AlCl_ads → Al_ads + Cl_ads on the (111) surface of molybdenum
functional: optB88-vdW//rev-vdW-DF2
remark: this method puts whole depositions too far uphill
reaction energy (each species adsorbed separately): -0.36 eV

CuAu-ordered Ga0.5Al0.5As, interstitial chlorine atom (Cl_i), chemically ordered alloy
functional: r²SCAN with HSE06 band edges
remark: a lower state may be missing
transition level above valence band (+1/-1): 0.95 eV
transition level below conduction band (+1/-1): 0.90 eV

2H-WSe2, phosphorus on the selenium site (P_Se), each chemical potential set to the energy per atom of the pure element
functional: HSE
remark: not checked against measurements
formation energy with Fermi level in mid gap: 0.81 eV
most stable charge with Fermi level in mid gap: -1 e
formation energy with Fermi level at valence band top (charge 0): 1.35 eV
formation energy with Fermi level at valence band top (charge -1): 1.57 eV

gaseous AlPhCl, name: chloro(phenyl)aluminium
functional: ωB97M-V//ωB97X-D3(BJ)
Al 3s share of the orbital emptied by vertical ionization: 35 %
Al 3p share of the orbital emptied by vertical ionization: 32 %
C 2p share of the orbital emptied by vertical ionization: 12 %
Cl 3p share of the orbital emptied by vertical ionization: 9 %
share of the orbital emptied by vertical ionization that lies outside the free atoms' occupied shells: 7 %
root-mean-square radius of the orbital emptied by vertical ionization: 1.9 Å

methylated a-SiO2 representing SiOCH, with surface densities of 2.8 nm⁻² for Si-CH3 and 1.4 nm⁻² for OH, reaction O-H* + HfCl4 → O-HfCl3* + HCl, 1.45 nm² of surface per supercell
functional: rev-vdW-DF2//r²SCAN+rVV10
remark: r2SCAN+rVV10 missed its lab check on barriers; one patch of a glass that a learned potential made; the slab may have a lower form
activation barrier (from the adsorbed state): 0.59 eV
transition-state energy (relative to the separated reactants): -0.22 eV

baddeleyite-type HfO2, silicon–vacancy complex (Si_Hf–v_Hf), charge state -3, total spin 1/2, approximate point group C1
functional: r²SCAN on HSE06 geometries
net spin on all the Hf atoms: -0.03 electrons
net spin on all the O atoms: 1.03 electrons
net spin on all the Si atoms: 0.00 electrons

one excess H2O in molecular or dissociated (2 OH) form in a-InGaZnO (In/Ga/Zn = 5/1/6), at a site beside a void where it rests at charge 0 as two hydroxyls, with O bonded to In at 2.16 Å, In at 2.23 Å, Zn at 2.42 Å, and O bonded to In at 2.17 Å, Zn at 2.19 Å, In at 2.25 Å, Fermi level at the conduction band minimum, against water vapour
functional: r²SCAN
remark: a learned potential made the glass; not checked against measurements, and a related check on crystals missed; without dispersion; one site in one model
formation energy (charge 0): -1.08 eV

amorphous In-Ga-Zn-O (In:Ga:Zn = 4:2:3), Ga atom (neighbours O at 1.80, 1.83 and 1.94 Å; H at 1.58 Å; nearest metal Zn at 2.93 Å; 1.58 Å from the defect) at an O vacancy holding two H (charge +2; as one H on metal and a hydroxyl; the missing O was bonded to 1 In, 1 Ga and 2 Zn; nearest metals Ga at 1.8 Å, Zn at 2.1 Å, In at 2.5 Å, Zn at 2.9 Å and Zn at 3.5 Å)
functional: LAK on r²SCAN geometries
remark: such values missed their lab check; a learned potential made the glass
quadrupole coupling C_Q of ⁷¹Ga: 24.7 MHz
field-gradient asymmetry η: 0.33

surface reaction CNH_ads → CN_ads + H_ads on TiN(100), N/Ti termination
functional: rev-vdW-DF2
remark: this method missed its lab check
activation barrier from the adsorbed reactant: 0.75 eV

clean IrO2(110), etch step *Ir + *OH + HCl(g) → *Ir-Cl + H2O(g) (HCl turning OH into H2O; once the site has reacted with 1 HCl), periodic surface cell, 1.20 nm² in area
functional: r²SCAN+rVV10
remark: not checked against measurements; no saddle was found
activation barrier (from the start of the path): 0.00 eV

amorphous In-Ga-Zn-O (In:Ga:Zn = 3:1:2), O atom (bonded to 3 In; 2.73 Å from the defect) at an O vacancy holding one H (charge -1; as H on metal; the missing O was bonded to 2 In, 1 Ga and 1 Zn; nearest metals Ga at 1.9 Å, Zn at 1.9 Å, In at 2.1 Å, In at 2.3 Å and In at 3.7 Å)
functional: LAK on r²SCAN geometries
remark: such values missed their lab check; a learned potential made the glass; metals trap two of the electrons, and in HSE06 such forms are almost never as stable as charge +1
quadrupole coupling C_Q of ¹⁷O: 4.54 MHz

t-ZrO2 (001) slab in vacuum (P42/nmc, 4 cation layers), both surfaces with 2 × (2 F in place of one O) per 26 Å² cell each, indexed to a 3.6 Å × 3.6 Å × 5.2 Å cell
functional: one-shot HSE06 on r²SCAN+rVV10 orbitals and geometries
remark: not checked against measurements
energy of the crystal that it was cut from relative to the bulk monoclinic (P21/c) phase: 96.6 meV per cation

defect-pyrochlore SrSnO3, stress-free
functional: HSE06 on r²SCAN+rVV10 geometries
remark: not checked against measurements; the defect-pyrochlore cell's phonons weren't tested
energy relative to the perovskite phase: 1288.8 meV per formula unit

TiO2:Al,Sb (rutile, 1 Al_Ti + 1 Sb_Ti in 16 f.u.), lowest arrangement found, stress-free, space group Fmm2, the ideal rutile cell's axes a ≤ b
functional: LDA
remark: not checked against measurements; the cell is polar, so this may be a frozen ferroelectric's response; undoped rutile TiO2 comes out much too soft; includes local shifts around the defects
ionic polarization from formal charges: 1.3 μC/cm²

an O vacancy holding two H in amorphous Ga-Zn oxide (Ga:Zn = 1:1)
functional: HISS
remark: a learned potential made the glass; not checked against measurements
standard deviation over sites of the transition level (+2/0): 0.31 eV
standard deviation over sites of the transition level (+2/0, after any downhill hop at each charge): 0.22 eV

isolated neutral N–K atom pair, lowest-energy electronic state found
functional: scalar-relativistic r²SCAN
highest occupied orbital energy (0.35 Å apart): -4.00 eV
highest occupied orbital energy (0.4 Å apart): -3.95 eV
highest occupied orbital energy (0.45 Å apart): -4.12 eV
highest occupied orbital energy (0.5 Å apart): -4.89 eV
highest occupied orbital energy (0.6 Å apart): -5.40 eV
highest occupied orbital energy (0.7 Å apart): -4.77 eV